## amorphous ZrO2 on amorphous Al2O3, O atom (bonded to 3 Zr at 2.03 to 2.35 Å; 3.6 Å from the defect's centre; 1.7 Å into the amorphous ZrO2 from the interface) at interstitial H (charge -1; 4.0 Å into the amorphous ZrO2 from the interface) in a stack
PBEsol ΔSCF on HSE06 geometries results
remark: atoms' shifts narrowly missed their lab check; one small model of the interface; includes a wider rearrangement of the stack
core-level O 1s binding-energy shift (relative to the same atom without the defect): -0.13 eV
initial-state part of the O 1s shift (relative to the same atom without the defect): -0.17 eV
final-state (screening) part of the O 1s shift (relative to the same atom without the defect): 0.04 eV

## bond-breaking step SiH3N(CH3)2* → N(CH3)2* + SiH3* on Ni/Si-terminated NiSi(111) with a pre-adsorbed iPr-dad layer of 0.6 nm⁻², 1.54 nm² cell, iPr-dad: 1,4-diisopropyl-1,4-diazabutadiene
rev-vdW-DF2 results
remark: this method missed its lab check on clean surfaces' barriers
energy of the transition state relative to the gas-phase reactant: -1.26 eV

## amorphous indium zinc oxide with an atomic In:Zn ratio of 1:5, O atom (bonded to 1 In and 3 Zn; 3.41 Å from the defect) at interstitial H (charge +1; as a hydroxyl; nearest metals Zn at 2.4 Å, Zn at 2.6 Å, Zn at 2.6 Å, Zn at 2.8 Å and Zn at 2.9 Å)
DFT-r2SCAN results
remark: not checked against measurements; a learned potential made the glass; includes a lasting rearrangement of the glass; without the cell's charged background, about 0.2 eV higher per unit of positive charge; with the core hole its sign may differ
initial-state O 1s binding-energy shift (relative to its element's mean in the defect-free film): 0.31 eV
initial-state O 1s binding-energy shift (relative to the same atom without the defect): -0.13 eV

## Ni(111) with 1.2×10¹⁴ I/cm² on its terrace, etch step *NiI + *I → NiI2(g) (the Ni is an adatom, and takes I from the terrace), in-plane supercell area: 0.83 nm2
transition-state theory on r²SCAN+rVV10 results
remark: not checked against measurements; the products lie above the transition state
log10 of the rate constant of crossing the barrier in s⁻¹ (25 °C): 10.2
log10 of the rate constant of crossing the barrier in s⁻¹ (250 °C): 11.2
log10 of the rate constant of crossing the barrier in s⁻¹ (600 °C): 11.7

## amorphous phase of Ta3N5, reaction Ta-N + NH3 → Ta-NH2 + H-N of one molecule with one Ta-N bond, averaged over 3 representative bonds
rev-vdW-DF2 on r²SCAN+rVV10 geometries results
remark: the same calculation in r2SCAN+rVV10 missed its lab check on reaction energies; a learned potential made the glass; the search is unsure in glasses with a metal; at some sites the attacked bond doesn't fully break; at some sites the search may have missed a lower form
reaction energy (from the free gas and the empty glass, negative if favourable): 1.36 eV

## V_O+F near the SiO2/relaxed Si0.5Ge0.5(001) interface, 0.0 Å into the a-SiO2 from interface 1
TASK results
remark: one site in one model; its depth differs with its charge; the same calculation in HSE06 missed its lab check
transition level above valence band of Si0.5Ge0.5 (+1/-1): 0.23 eV

## gas-phase ligand exchange via proton transfer IrCl(CO)3 + (CH3)2NNH2 → Ir(CH3N(CH3)NH)(CO)3 + HCl
collision-limit rate theory on ωB97M-V//ωB97X-D3(BJ) results
remark: this method missed its lab check on rates; no saddle was found, and the real rate may be far lower
log10 of an upper bound on the reaction probability per collision (100 °C, high-pressure limit): -12.3
log10 of an upper bound on the reaction probability per collision (200 °C, high-pressure limit): -10.1
log10 of an upper bound on the reaction probability per collision (300 °C, high-pressure limit): -8.7
log10 of an upper bound on the reaction probability per collision (400 °C, high-pressure limit): -7.6

## a C dangling bond (backed by three Si) near the interface of Al2O3 on 4H-SiC(0001), 0.9 Å into the 4H-SiC from interface 2, the C face, (000-1), of 4H-SiC against Al2O3, total charge 0, reaction: C-H + H′2 → C-H′ + HH′
r²SCAN+rVV10 + transition-state theory with a kT/h prefactor results
remark: one path at one site in one model; the same calculation in HSE06 missed its lab check
log10 of the zero-point-corrected forward rate per second (at 125 °C): -4.2
log10 of the zero-point-corrected forward rate per second (at 400 °C): 3.0
log10 of the zero-point-corrected reverse rate per second (at 125 °C): -4.2
log10 of the zero-point-corrected reverse rate per second (at 400 °C): 3.0

## tetragonal SnO2 (P42/mnm) with 3.12% of the O atoms replaced by Se (1.7×10²¹ cm⁻³), neutral dopant superlattice, lattice fixed at the undoped r2SCAN value, Cs site, without SOC
TASK on r²SCAN geometries results
remark: not checked against measurements; another form is close in energy, and other methods may prefer it
theoretical mean energy of the second-lowest impurity band in the gap (above the valence band edge): 0.82 eV
theoretical bottom of the second-lowest impurity band in the gap (above the valence band edge): 0.78 eV
theoretical top of the second-lowest impurity band in the gap (above the valence band edge): 0.85 eV
filling of the second-lowest impurity band in the gap: 100 %
share on Se of the second-lowest impurity band in the gap: 46 %
share on Se's neighbors of the second-lowest impurity band in the gap: 5 %

## (10-10)-oriented β-Si3N4 with 4.5 NH2 and 4.5 NH surface species per nm², band of the bend of NH bonded to two Si (mixed with the rock of CH3 bonded to N; 2 modes per cell) at the reacting site after the step N-H* + Hf(NMe2)4 → N-Hf(NMe2)3* + HNMe2, slab model with a cell area of 1.3 nm²
rev-vdW-DF2 results
remark: such values missed their lab check in r2SCAN+rVV10; the product may have lower forms
harmonic wavenumber (intensity-weighted mean): 1124 cm-1

## GaN(0001) covered by 3/4 ML OH + 1/4 ML H2O at Ga atop sites, band of the torsion of OH bonded to Ga (mixed with the Ga-O stretch of OH2 bonded to Ga; the 3rd highest in wavenumber of 4 such; one mode per cell), slab model with a cell area of 1.0 nm²
r²SCAN+rVV10 results
remark: the slab has an unscreened polarization field
share of the named motion in the band: 63 %

## amorphous gallium zinc oxide with an atomic Ga:Zn ratio of 5:1, Ga atom (bonded to 4 O; 3.26 Å from the defect) at an O vacancy holding two H (charge 0; as two H on metals; the missing O was bonded to 3 Ga; nearest metals Ga at 1.7 Å, Ga at 1.9 Å, Ga at 2.0 Å, Ga at 3.2 Å and Zn at 3.2 Å)
DFT-r2SCAN results
remark: such values missed their lab check; a learned potential made the glass; includes a lasting rearrangement of the glass; the sign means little, as η is near 1
quadrupole coupling C_Q of ⁷¹Ga: -21.2 MHz
field-gradient asymmetry η: 0.92

## amorphous indium zinc oxide with an atomic In:Zn ratio of 1:2, H atom (neighbours Zn at 1.61 Å (which has 3 O); nearest O at 2.52 and 2.79 Å; H at 1.54 Å) at two interstitial H from a split H2 (charge 0; as one H on metal and a hydroxyl; the metals nearest to either H are Zn at 1.6 Å, Zn at 2.4 Å, Zn at 2.4 Å, Zn at 2.5 Å and In at 2.6 Å)
LAK on r²SCAN geometries results
remark: such values missed their lab check, which had only other elements; a learned potential made the glass
quadrupole coupling C_Q of ²H: 0.055 MHz
field-gradient asymmetry η: 0.24

## amorphous In-Ga-Zn oxide (In:Ga:Zn = 3:2:1), In atom (bonded to 6 O; 2.67 Å from the defect) at interstitial H (charge +1; as a hydroxyl; nearest metals Zn at 2.3 Å, In at 2.4 Å, In at 2.6 Å, In at 2.7 Å and In at 3.5 Å)
DFT-r2SCAN results
remark: such values missed their lab check, which had only other elements; a learned potential made the glass
quadrupole coupling C_Q of ¹¹⁵In: 170 MHz
field-gradient asymmetry η: 0.62

## bare CuO(111), ligand transfer O* + Hacac → O-H* + acac*, which hands acac to a top Cu atom (originally bonded to 3 O), 1.39 nm² cell
r²SCAN+rVV10 results
remark: not checked against measurements; r2SCAN+rVV10 distorts this crystal's cell
adsorption energy before reaction (negative if bound): -1.34 eV
reaction energy (from the separated reactants to the product): -1.82 eV
reaction energy (from the separated reactants to the product, in the surface's lowest form found): -2.32 eV

## MgZnO2:Ga (space group Pmc2₁) with Ga substituting 12.5% of Mg, [Ga_Mg] = 2.6×10²¹ cm⁻³, ordered alloy, periodic dopants in charge state q = 0, undoped lattice parameters from r2SCAN, w/o SOC
TASK on r²SCAN geometries results
remark: not checked against measurements
shift of the valence band edge on doping (aligned at the host's cores): -0.084 eV
spectral weight kept by the valence band edge: 97 %
share of the valence band edge on Ga: 0.4 %
shift of the conduction band edge on doping (aligned at the host's cores): -0.464 eV
spectral weight kept by the conduction band edge: 95 %
share of the conduction band edge on Ga: 7.6 %

## amorphous gallium zinc oxide with an atomic Ga:Zn ratio of 1:5, O atom (neighbours Zn at 1.94 Å (which has 4 O), Zn at 1.97 Å (4 O), Zn at 1.98 Å (4 O), Zn at 2.05 Å (3 O); 2.85 Å from the defect) at an O vacancy (charge 0; the missing O was bonded to 4 Zn; nearest metals Zn at 1.3 Å, Zn at 1.7 Å, Zn at 1.8 Å, Zn at 2.9 Å and Zn at 3.5 Å), smeared by 1 eV, energy axis anchored to the peak position measured for ZnO
r²SCAN with a full core hole results
remark: such values missed their lab check; a learned potential made the glass
onset of the O K-edge absorption (where the cross-section reaches 0.25 Mb): 532.07 eV
centroid of the O K-edge absorption (over 528 to 548 eV): 538.69 eV
peak energy of the O K-edge absorption (1st of 2 peaks): 534.6 eV
peak energy of the O K-edge absorption (2nd of 2 peaks): 543.6 eV

## oxygen interstitial (O_i) in the vicinity of the bixbyite In2O3(001)–amorphous Al2O3 interface, 0.4 Å into the amorphous Al2O3 from interface 2, bonded to 2 Al + 1 In at charge +2, bonded to 4 Al at charge -2, Fermi level at the VBM of bixbyite In2O3, against O2 molecules
HISS results
remark: one site in one model; the defect moves or rebonds away from this site; not checked against measurements
formation energy (charge 0): 1.25 eV

## V-doped SiGe (F-43m, 3.7×10²⁰ cm⁻³, 1.56% of Ge sites substituted), ordered alloy, periodic dopants in charge state q = 0, undoped lattice parameters from r2SCAN, w/o SOC
LAK on r²SCAN geometries results
remark: the same calculation in HSE06 missed its lab check
theoretical change in the band gap (undoped host with as many holes in jellium): 0.007 eV
optical effective mass (undoped host with as many holes in jellium): 0.314 m_e
unscreened plasma energy (undoped host with as many holes in jellium): 1.27 eV

## amorphous Ga-Zn oxide (Ga:Zn = 1:1), Zn atom (bonded to 4 O; 3.48 Å from the defect) at interstitial H (charge -1; as a hydroxyl; nearest metals Ga at 2.5 Å, Zn at 2.6 Å, Zn at 2.8 Å, Zn at 2.8 Å and Ga at 3.1 Å)
DFT-r2SCAN results
remark: such values missed their lab check; a learned potential made the glass; metals trap two of the electrons; includes a lasting rearrangement of the glass
quadrupole coupling C_Q of ⁶⁷Zn: 28.0 MHz
field-gradient asymmetry η: 0.86

## alpha-quartz SiO2 (P3221, trigonal), zirconium atom occupying a silicon lattice site next to a gallium atom occupying a silicon lattice site (Zr_Si–Ga_Si), total spin moment of 2 μB in the +1 charge state and 1 μB in the 0 charge state, with a metastable structure in the 0 charge state
HISS results
remark: it has rearranged away from the named sites; the same atoms are lower as another defect; the carrier changes its orbital on the way; one vibration describes it poorly; from an extrapolated curve; such barriers missed their lab check, and real ones can be far lower
Marcus capture barrier (electron capture at charge +1): 2.18 eV
classical capture barrier from the configuration-coordinate curves (hole capture at charge 0): 1.62 eV
Marcus capture barrier (hole capture at charge 0): 0.26 eV

## gas-phase ion-pair formation e⁻ + Si(NMe2)3(OEt) → Si(NMe2)2(OEt)⁻ + NMe2⁺ (rearranged) + e⁻
r²SCAN-D4//ωB97X-D3(BJ) results
remark: not checked against measurements
thermochemical threshold energy at 0 K: 8.88 eV

## bare (110) face of NiAl, C atom (bonded to H and 2 C, and to Ni of the surface) of adsorbed MgCp2 (with a ligand detached from its metal), θ = 1.08 nm⁻²
RPBE ΔSCF on r²SCAN+rVV10 geometries results
remark: not checked against measurements; partly dissociated, with a bond stretched by over 18%
core-level C 1s binding-energy shift (relative to C bonded to H, 2 C and Mg in gaseous MgCp2, after adding the adsorbate-free surface's work function): -1.24 eV

## HfO2(-111) (monoclinic, fluorinated, F coverage 18.3 nm⁻²), C atom (bonded to 2 H, N and C; C-N 1.46 Å, C-C 1.53 Å; one of 3 alike) of intact adsorbed Hf(NEtMe)4, θ = 0.76 nm⁻²
HSE06 ΔSCF on r²SCAN+rVV10 geometries results
remark: its lab check passed, but had no case like this; the surface is metastable, as it has a lower form; a bond of the surface opens
core-level C 1s binding energy (from the vacuum level of the adsorbate-free surface, calibrated to one measured line): 291.72 eV

## clean Rh(111), ordered monolayer of the alcohol C18H38O (R-OH → RO* + ½ H2, R = octadecyl)
BEEF-vdW on rev-vdW-DF2 geometries results
remark: not checked against measurements; a small difference, which magnifies errors
reaction energy per added molecule (on going from 4.02 to 4.60 per nm², negative if favourable): -0.2 eV
reaction energy per added molecule (on going from 4.60 to 5.36 per nm², negative if favourable): -1.6 eV

## AuSn (P63/mmc, hexagonal), NiAs-type phase, under pure shear stress on (10-10) along [-12-10]
DFT-r2SCAN results
remark: past the first instability in r2SCAN
true shear stress (at 31.5% shear strain): 3.24 GPa
true shear stress (at 33.2% shear strain): 3.18 GPa
true shear stress (at 35% shear strain): 2.98 GPa

## amorphous In-Ga-Zn oxide (In:Ga:Zn = 2:1:2), O atom (bonded to 3 In; 2.56 Å from the defect) at interstitial H (charge -1; as H on metal; nearest metals Zn at 1.7 Å, Zn at 1.7 Å, In at 3.2 Å, In at 3.2 Å and Zn at 3.5 Å)
HSE06 on r²SCAN geometries results
remark: such values missed their lab check; a learned potential made the glass; usually not the lowest form at this charge
quadrupole coupling C_Q of ¹⁷O: 5.99 MHz

## ZnSe, molybdenum atom occupying a zinc lattice site (Mo_Zn)
DFT-HSE06 results
highest stable charge: 2 e
lowest stable charge: 0.00 e

## H-terminated Si0.5Ge0.5(100)-(2×1) with one H per dimer atom, etch step (*Ge)2(*SiH)Ge• + CH3F(g) → (*Ge)2(*SiH)GeF + CH3(g) (the dangling bond taking F from CH3F), lateral cell size: 1.22 nm²
transition-state theory on HSE06-D3(BJ)//r²SCAN+rVV10 results
remark: this method missed its lab check on barriers; one random arrangement of the alloy; semilocal DFT tends to lower or remove radicals' barriers
log10 of the rate of crossing the barrier in s⁻¹ (from the gas at 1 Torr, per free site, 25 °C): -13.5
log10 of the rate of crossing the barrier in s⁻¹ (from the gas at 1 Torr, per free site, 250 °C): -5.8
log10 of the rate of crossing the barrier in s⁻¹ (from the gas at 1 Torr, per free site, 600 °C): -1.5
log10 of the rate constant of crossing the barrier in s⁻¹ (from the adsorbed state, 25 °C): -7.1
log10 of the rate constant of crossing the barrier in s⁻¹ (from the adsorbed state, 250 °C): 1.6

## amorphous GeSe, reaction Ge-Ge + HF → Ge-F + H-Ge of one molecule with one Ge-Ge bond, at one 2.53 Å bond picked as typical, with the attacked Ge bonded to 2 Se and 2 Ge, and the leaving Ge to 2 Se and 2 Ge at angles of 95°, 108° and 139° to the bond
r²SCAN+rVV10 results
remark: a learned potential made the glass; other bonds change too
zero-point correction to the reaction energy (from the free gas and the empty glass): -0.03 eV

## a-InGaZnO (In:Ga:Zn = 5:1:6), O atom (bonded to 2 In and 2 Ga; 3.56 Å from the defect) at an O vacancy (charge 0; the missing O was bonded to 3 In; nearest metals In at 1.5 Å, In at 2.2 Å, In at 2.6 Å, In at 3.5 Å and Zn at 3.5 Å)
HSE06 on r²SCAN geometries results
remark: such values missed their lab check; a learned potential made the glass; includes a lasting rearrangement of the glass
quadrupole coupling C_Q of ¹⁷O: 3.62 MHz

## reaction Si3H8* → SiH3SiH2* + SiH3* on Ru/Si-terminated CsCl-type RuSi(110) precovered with 7.2 Cl per nm², periodic surface cell of 0.97 square nanometres
RPBE//rev-vdW-DF2 results
remark: not checked against measurements; the surface itself rearranges; the layer rearranges into a higher form than its reference, and a lower one may exist; it may split as it lands; an adsorbate has partly split
reaction energy (each species adsorbed separately): 0.42 eV